Computed values

r2SCAN meta-GGA run on CuPtZr (Pnma) finished: net moment = 0.00 μB per atom
r2SCAN meta-GGA run on Mg3Fe3O4(BO3)2 (P2/m) (remark: the magnetic order is undecided) finished: net moment = 0.28 μB per atom
DFT (PBE) run on GeNiSc₂ (Pnma) finished: net moment = 0.00 μB per atom
DFT (PBE) run on Al₃O₆V (R-3) finished: net moment = 0.00 μB per atom
r²SCAN+rVV10 run on F₁₀FrSb₃ (Cm) finished: net moment = 0.00 μB per atom
r2SCAN meta-GGA run on CoCuGaHf (P3m1) finished: net moment = 0.27 μB per atom
r2SCAN meta-GGA run on CaN₂Nb₂ (P6₃/mmc) finished: net moment = 0.00 μB per atom
DFT (PBE) run on Al₂Li₄Os₅Ta₅ (I-42m) finished: net moment = 0.00 μB per atom
r²SCAN+U run on CrMn₂O₆Sb (R3) finished: net moment = 0.00 μB per atom
r2SCAN meta-GGA run on MnSbSc (P4/nmm) finished: net moment = 1.07 μB per atom
DFT (PBE) run on Fe₂MnP (I-4) finished: net moment = 1.36 μB per atom
r2SCAN meta-GGA run on Mn₂NaP₂ (P-3m1) finished: net moment = 0.00 μB per atom